Simulation summary

r²SCAN ΔSCF on r²SCAN+rVV10 geometries gives an I atom (bonded to Si of the surface) of reacted TiI4 (split into I2Ti (on Ni and Si), I (on Si) and I (on Ni)) on clean NiSi(010) (Pnma setting, b the shortest axis) (adsorbate coverage of 0.89 per nm²) (remark: its lab check passed, but had no case like this; the thin slab distorts; the surface is metastable, as it has a lower form; other products may be lower) a core-level I 3d5/2 binding energy (from the Fermi level, calibrated to one measured line) of 619.21 eV.

r²SCAN predicts that an O atom (bonded to 4 Ga; to 3 Ga without the defect; 2.59 Å from the defect) at an O vacancy holding two H (charge 0; as two H on metals; the missing O was bonded to 3 Ga; nearest metals Ga at 1.8 Å, Ga at 1.9 Å, Ga at 2.0 Å, Ga at 2.8 Å and Ga at 3.2 Å) in amorphous Ga2O3 (remark: such values missed their lab check; a learned potential made the glass) has a quadrupole coupling C_Q of ¹⁷O of -4.05 MHz and a field-gradient asymmetry η of 0.87.

RPBE//r²SCAN+rVV10 predicts that the etch step Cl2(g) → Cl (on a further Si) + Cl (on a further Si), with the surface's Si-Si and Si-Si parted, and Si-H formed (the first reaction of Cl2 near the Si-Si back bond of (*Si)2SiCl2; once the site has reacted with 1 HCl) on H-terminated Si(111) with one H per top-layer Si atom (surface unit cell of 1.15 nm²) (remark: r2SCAN+rVV10 missed its lab check on barriers; another bond may react more easily) has an activation barrier (from the adsorbed state) of 0.72 eV, a transition-state energy (relative to the separated reactants) of 0.92 eV, a reverse barrier of 1.17 eV and an overall barrier (largest rise from any state to a later one) of 0.92 eV.

ωB97M-V/SMD//B3LYP-D4 predicts that water-induced Si–O bond scission of Si(OH)3-OH in aqueous medium (model with 6 extra explicit waters, reacting associatively in pure water) (remark: this method missed its lab check) has a Gibbs energy barrier at 25 °C (largest rise from the reactants or any minimum reached first) of 79.3 kJ/mol and a log10 of the Eyring rate per bond in s⁻¹ (25 °C, in pure water) of -1.1.

r²SCAN predicts that F_i in a-HfO2/a-SiO2 between TiN(001) electrodes (+1.7 O/nm²) (2.6 Å inside the electrode from interface 1 (with the amorphous HfO2), 8.6×10¹³ per cm²) (remark: one site in one model; another form of the defect shifts it differently; only its sign was checked against measurements) has a shift of the electron barrier (positive if the effective work function rises) of 0.00 eV.

B3LYP-D4/C-PCM gives Si–H cleavage through NH3-assisted water attack on SiH3-H in aqueous solution (associative pathway, 3 additional explicit waters, etchant concentration 1 mol/L) (remark: this method missed its lab check; rough, as its top isn't a saddle) a Gibbs energy rise at 25 °C (between the two points that set ωB97M-V's barrier) of 108.3 kJ/mol.

LC-ωPBE-D3(BJ)/SMD//B3LYP-D4 predicts that the aqueous cleavage of the Si-C bond of SiH-CH2 at a corner of the cage Si4(CH2)6, whose other corners bear H (a cluster model of SiC) by HF (adduct-free direct pathway, 1 M etchant, 3 added explicit waters) (remark: this method missed its lab check) has a Gibbs energy of the reactant complex relative to the separated reactants (25 °C) of 25.6 kJ/mol, a Gibbs energy of the first transition state relative to the separated reactants (2 H transfers, 25 °C) of 178.4 kJ/mol, a Gibbs energy of the intermediate relative to the separated reactants (with the bond whole, 25 °C) of 176.7 kJ/mol, a Gibbs energy of the second transition state relative to the separated reactants (Si-F forms and Si-C breaks, 25 °C) of 193.6 kJ/mol and a Gibbs energy of the product complex relative to the separated reactants (25 °C) of -57.2 kJ/mol.

r²SCAN gives Ag substituting for Ni at the Σ3 (111)[1-10] symmetric tilt grain boundary in CsCl-type NiAl (substituting for Ni 2.6 Å from the boundary plane, one solute atom per 0.57 nm²) (remark: not checked against measurements) a segregation energy from a substitutional site in bulk NiAl (negative if bound) of -0.13 eV.

LAK on r²SCAN geometries predicts that Zn2SnO4 (P4122) with substitutional Ta_Sn on 6.25% of Sn sites, 7.7×10²⁰ /cm³ (periodic charge-neutral doping, pristine r2SCAN lattice constants, SOC not included) (remark: the same calculation in HSE06 missed its lab check) has a calculated change in the band gap on doping (between the host-like band edges) of 0.067 eV.

rev-vdW-DF2 gives the band of the antisymmetric Zr-O stretch of OH bonded to In and Zr (mixed with the bend of OH bonded to In and Zr; one mode per cell) at the reacting site after the step O-ZrCl3* + H2O → O-ZrCl2(OH)* + HCl (earlier: ZrCl4 binds at O-H and loses Cl as HCl) on amorphous InGaZnO4 surface with 6.9 OH groups per nm² (1.2 nm² supercell) (remark: not checked against measurements; one small patch, and a learned potential made the glass; other bonds also changed, which the equation doesn't show; the product may have lower forms) an infrared intensity (per cell, field normal to the surface) of 0.6 km/mol.

TASK on r²SCAN geometries gives bulk GaP (F-43m) in which 1.56% of the gallium sites are occupied by magnesium (impurity density 3.9×10²⁰ cm⁻³) (periodic charge-neutral doping, pristine r2SCAN lattice constants, SOC not included) (remark: not checked against measurements) a Fermi level below the valence band edge of 0.138 eV and a Fermi level below the conduction band edge of 2.488 eV.

rev-vdW-DF2 predicts that conversion of the ring species cyclo[CCHCH2CH2CHCHCH2CH]* to cyclo[CCH2CH2CHCCHCH2CH]* with release of H* onto Pt(111) has a C-H distance in the transition state (breaking bond) of 1.50 Å, a magnitude of the transition state's imaginary frequency (rigid slab) of 721 cm-1, a net Bader charge on the adsorbate in the transition state of 0.04 e and a zero-point correction to the forward barrier of -0.18 eV.